Ca<sub>2</sub>GaSbO<sub>6</sub> [No. 14] was studied in DD-r2SCANH with spin-orbit coupling, where its excess of the least direct gap over the band gap by DD-r2SCANH equals 0.11 eV.